Computed values

Q: What does DFT-r2SCAN give for an In atom (neighbours O at 2.09, 2.12, 2.14 and 2.21 Å; H at 1.75 Å; nearest metal Ga at 3.11 Å; 1.75 Å from the defect) at an O vacancy with one H 2.2 Å away (charge -1; as H on metal; the missing O was bonded to 4 In; the metals nearest to the vacant site are In at 1.8 Å, In at 2.0 Å, In at 2.4 Å, In at 2.6 Å and In at 3.7 Å) in amorphous phase of In-Ga-Zn-O with 3:1:1 cation stoichiometry (remark: such values missed their lab check, which had only other elements; a learned potential made the glass; it may ionize in a larger cell; metals trap two of the electrons, and in HSE06 such forms are almost never as stable as charge +1)?
A: The nuclear quadrupole interaction constant C_Q(¹¹⁵In) is 282 MHz and the quadrupole asymmetry parameter η is 0.80.

Task: estimate the PW6B95-D3(BJ)//ωB97X-D3(BJ) result for the gas-phase protolysis Rh(EtCp)(cod) + HI → Rh(cod)I + EtCpH (EtCpH: 1-ethylcyclopentadiene, cod: 1,5-cyclooctadiene) (remark: the same calculation in ωB97M-V missed its lab check on activation energies; the saddle lies below the separated products).
Answer: singlet TS enthalpy relative to isolated reactants (T = 298 K) 32.3 kJ mol⁻¹

Task: estimate the DFT (LDA) result for (Sr, Zr) co-substituted perovskite BaTiO3 (4 Sr on Ba sites and 4 Zr on Ti sites per 8 formula units) (one quasi-random cell, stress-free, space group P1, pseudocubic axes a ≤ b ≤ c) (remark: not checked against measurements).
Answer: unit-cell edge length a 3.990 Å, lattice parameter b 4.021 Å, unit-cell dimension c 4.021 Å, volume per f.u. 64.50 Å^3, mean metal–anion–metal bridging angle between octahedra 166.8 degrees and greatest deviation of any interaxial angle from 90° 0.1 degrees

Q: What does HISS give for yttrium-site bismuth (Bi_Y) in cubic yttrium sesquioxide (No. 206) (on the Y site with 6 O neighbours at a mean 2.28 Å, net spin 0 μB at charge +2 and 1 μB at charge +1) (remark: one charge is never the lowest (negative U); such values missed their lab check)?
A: The structural relaxation energy of the q = +2 state from the atomic positions of the q = +1 state is 1.46 eV, the Huang–Rhys factor in charge state +2, starting from the geometry of charge state +1 is 23, the effective harmonic phonon energy of the q = +2 potential energy curve in the +2/+1 configuration coordinate diagram is 62 meV, the structural relaxation energy of the q = +1 state from the atomic positions of the q = +2 state is 1.55 eV, the Huang–Rhys factor in charge state +1, starting from the geometry of charge state +2 is 26 and the effective harmonic phonon energy of the q = +1 potential energy curve in the +2/+1 configuration coordinate diagram is 56 meV.

Task: estimate the r²SCAN+rVV10 result for one Ar atom in amorphous hydrogenated silicon-rich nitride (SiN:H) with 13 atomic percent hydrogen (simulation cell Si52N56H16) (at one cell's bottleneck, in a ring of 8 Si and 5 N atoms, centred 1.39 Å from the nearest atom of the undisturbed glass, closest contact Ar to H 2.13 Å, at the transition state) (remark: the glass is a bond-switching model).
Answer: Bader charge on Ar -0.06 e, Δr_max of the host atoms 1.43 Å and strain energy E_strain of the host glass 1.34 eV

Q: What does DFT-r2SCAN give for a Zn atom (bonded to 4 O; 3.54 Å from the defect) at interstitial H (charge -1; as H on metal; nearest metals Zn at 1.7 Å, Zn at 1.7 Å, Zn at 2.2 Å, Zn at 2.8 Å and Zn at 3.4 Å) in amorphous Ga-Zn oxide (Ga:Zn = 1:5) (remark: not checked against measurements; a learned potential made the glass; usually not the lowest form at this charge; without the cell's charged background, about 0.2 eV higher per unit of positive charge; with the core hole its sign may differ)?
A: The Zn 1s XPS binding energy shift (initial-state approximation) referenced to the mean of all Zn sites in the defect-free film is -0.18 eV and the Zn 1s binding energy shift without final-state effects, relative to the same atom in the absence of the defect is -0.01 eV.

Task: estimate the r²SCAN+rVV10 on rescaled r²SCAN geometries result for P trapped at a vacancy of Ru in Ru2Al3 (I4/mmm) (P next to 4 Ru and 5 Al, one Al atom moved from its own site to a site of Ru, including the vacancy's formation, P taken from P2 gas, removed Ru referred to the pure element) (remark: not checked against measurements).
Answer: E_sol (no ZPE) -0.31 eV and ZPE-corrected solution energy (ZPE from r2SCAN) -0.27 eV

Q: What does r²SCAN+rVV10 on rescaled rev-vdW-DF2 geometries give for Ir in place of one Si atom 2.7 Å below the Si-terminated IrSi(011) surface (axes b < a < c) (remark: the same calculation in rev-vdW-DF2 missed its lab check on pure metals; a whole plane shifted sideways, so it may depend on the slab's size)?
A: The substitution energy of Ir for Si relative to bulk Ir and bulk Si is 3.79 eV.

Q: What does B3LYP-D4/C-PCM give for the transition state for acid hydrolysis of the W-O bond of WO2(OH)-OWO2OH (a WO3 cluster model) by H3O⁺ in water (3 further explicit waters, etchant at 1 mol/L, hydrolysis; at this point: W-O breaks)?
A: The imaginary frequency (absolute value) is 62 cm⁻¹.

Q: What does DFT-r2SCAN give for the substitutional Mn-Ru pair (both on Cu sites) in copper (Cu) (No. 225) (108-site supercell, 2.50 Å apart, on lattice sites 2.53 Å apart, sharing 4 host neighbours)?
A: The relaxation volume change ΔV_rel on pairing is -0.4 Å^3, the largest shift in position of any host atom is 0.07 Å, the Bader charge on Mn is 0.71 e, the minimum Mn-Cu distance is 2.56 Å, the off-center displacement of Mn is 0.01 Å and the Bader charge on Ru is -0.34 e.

Q: What does rev-vdW-DF2 give for Zr(N(CH3)2)3Cp adsorbed on Si-terminated ZrSi2(021) (axes c < a < b)?
A: The shortest interfacial N–Si bond, adsorbate N to surface Si is 1.98 Å, the r_max(Zr–C), adsorbate-internal bonds is 2.75 Å, the r_max(Zr–N), adsorbate-internal bonds is 2.39 Å, the r_max(C–N), adsorbate-internal bonds is 1.49 Å and the C–C bond length in the adsorbate is 1.42 Å.

Task: estimate the binary-encounter-Bethe (BEB) theory on G0W0 levels//ωB97X-D3(BJ) result for gaseous BMe2(OEt) (name: ethoxydimethylborane) (remark: not checked against measurements).
Answer: position of the maximum in the electron ionisation cross-section 76 eV

Task: estimate the HSE06 on r²SCAN geometries result for an O atom (bonded to 2 Ga and 1 Zn at 1.80 to 1.98 Å) in a-Ga-Zn-O (cation ratio Ga:Zn = 2:1) (defect-free, quenched sample 6) (remark: such values missed their lab check; a learned potential made the glass).
Answer: nuclear quadrupole coupling constant C_Q of ¹⁷O 5.38 MHz

Q: What does r²SCAN-D4/SMD//B3LYP-D4 with no outer waters give for the aqueous complexation of [Zn(H2O)6]²⁺ by C6H15NO3 yielding [Zn(C6H15NO3)(H2O)2]²⁺ + 4 H2O (ligand, in any protonation state: triethanolamine) (remark: the same calculation in ωB97M-V/SMD missed its lab check; the method's mean absolute error on like measurements is 10.1 log units)?
A: The log K for binding at 25 °C is 8.0.

Task: estimate the RPBE//rev-vdW-DF2 result for O2* splitting into 2 O* on Rh(111) precovered with 1.3 hfac per nm² (1.57 nm² cell, hfac: hexafluoroacetylacetonate) (remark: the clean surface's cell may differ in width).
Answer: E_TS(covered) − E_TS(clean), both relative to the gas phase 0.05 eV

Q: What does DFT-HSE06 give for a pair made of aluminum-site gallium and a nitrogen vacancy defect (Ga_Al–Vac_N) in wurtzite aluminium nitride (charge -2, spin 1/2, about Cs symmetry, nucleus: N with 4 Al at 1.88 to 2.01 Å, 2.01 Å from the atom with the most spin, mean of 2 alike)?
A: The isotropic ¹⁴N hfcc is 17.3 MHz, the axial part b of the ¹⁴N hyperfine interaction (A∥ = a_iso + 2b) is 1.35 MHz, the ¹⁴N NQCC is 0.48 MHz, the η is 0.65, the local spin population from Voronoi analysis is 0.033 electrons and the l = 0 projected spin population in the atom's PAW sphere is 0.005 electrons.